DFT results

nickel monoxide (R-3m, #166), +0.75% uniaxial strain along [1-100] | TM | largest atomic spin magnetic moment 1.462 μ_B; vs measured: unstrained NiO (NaCl type, rhombohedrally distorted, R-3m): ordered moment 1.8 μB (for Ni)
Mo2Pt2S5Te3 (P3m1) | optB88-vdW (remark: doubtful: it includes the strain energy of another functional's geometry) | ΔE_f -0.2 eV atom⁻¹
Zr4PtSi4 (C2/m) | SCAN (remark: doubtful: it includes the strain energy of another functional's geometry) | ΔE_f -1.1 eV atom⁻¹
MgScNO (Pbcm), at 3 GPa | DFT (r2SCAN) (remark: doubtful) | harmonic mean of the directional hole effective masses 0.510 m_0
Br1 Cl1 F1 Ge1 H3 (Pnma, #62) | rVV10 (remark: doubtful) | conduction-band effective mass 1.98 m_0
Hf1 In1 N4 Ti2 (P2/m, #10) | DFT (r2SCAN) | ΔE_f -1.3 eV atom⁻¹
Ag2 F6 U1 (P-62m, #189) | hybrid DFT (HSE06) | largest atomic spin magnetic moment 1.690 μ_B
Mn1 Mo2 Ti1 (F-43m, #216) | PET-OMat-S (machine-learned potential) | polycrystalline longitudinal sound velocity 6.060 km s⁻¹ | aggregate shear-wave velocity V_S 3.010 km s⁻¹ | Debye temperature from elastic constants 412.7 K
C1 Lu2 S1 (R-3m, #166) | DFT (PBEsol) | mean atomic volume 17 Å³ per atom
Au1 Na1 Te2 (C2/m, #12), -1% biaxial strain in the (001) plane | DFT (r2SCAN) | mean atomic volume 31 Å³ per atom
Hg6S2SeTe3 (P3m1) | Stillinger-Weber (force field) | lowest optical-branch frequency at the BZ center (negative for an imaginary mode) 20.17 cm⁻¹
Fe1 Ni3 S4 (P-43m, #215) | PET-OMat-S (machine-learned potential) | ΔE_f -0.4 eV atom⁻¹
Fe4 Ga1 Ti3 (P4/mmm, #123), +4.5% biaxial strain in the (001) plane | TM | mean density of states in a window of roughly ±0.2 eV centred on E_F 0.669 states/eV per atom | energy relative to the unstrained structure 60.04 meV atom⁻¹ | mean in-plane stress σ_∥ (positive = tensile) 16.64 GPa
Cu5 Ni1 Ru2 (C2/m, #12) | DFT (r2SCAN) | calculated band gap E_g 0.0 eV
Sc3Ni2Ag (P4/mmm), +2.4% biaxial strain in the (100) plane | DFT (r2SCAN) | mean density of states in a window of roughly ±0.2 eV centred on E_F 0.701 states/eV per atom | energy relative to the unstrained structure 7.995 meV atom⁻¹ | mean in-plane stress σ_∥ (positive = tensile) 3.179 GPa
C2 Cu1 F6 O6 S2 (P-1, #2), -1.5% uniaxial strain along [010], other dimensions held | HSE06+D3(BJ) | net magnetization 0.1 μB per atom
Fe1 Ge1 Mn1 (P63/mmc, #194), at 9 GPa | PBEsol+SOC | mean density of states in a window of roughly ±0.2 eV centred on E_F 0.727 states/eV per atom | largest atomic spin magnetic moment 2.165 μ_B | max. abs. orbital moment on a single atom 0.017 μ_B
Si5C (P2/m), -1.5% biaxial strain in the (001) plane | DFT (r2SCAN) | longest C–neighbour distance in the first coordination sphere 1.631 Å
Sr3Al2In4 (C2/m) | PET-OMat-S (machine-learned potential) | bulk modulus B 36 GPa
SnGe12Si3 (Pm) | hybrid DFT (HSE06) | calculated band gap E_g 0.6 eV
Ca3Hf2Se7 (I4/mmm) | PET-OMat-S (machine-learned potential) | mean atomic volume 28 Å³ per atom
Fe1 Pt9 Ti2 (P4/mmm, #123) | DFT (r2SCAN) (remark: not the ground state) | elastic constant C13 202.9 GPa | elastic constant C33 353.9 GPa | elastic constant C44 134.7 GPa | largest atomic spin magnetic moment 3.667 μ_B | ν_H 0.314 | polycrystalline longitudinal sound velocity 4.749 km s⁻¹
C6H10N2O4 (Ibam), at 2 GPa | r²SCAN+D3(BJ) | harmonic mean of the directional hole effective masses 3.843 m_0
Fe2 Re1 Si3 (Cmmm, #65) | hybrid DFT (HSE06) | mean density of states in a window of roughly ±0.2 eV centred on E_F 0.303 states/eV per atom | spin polarization near the Fermi level -4.06 % | largest atomic spin magnetic moment 2.577 μ_B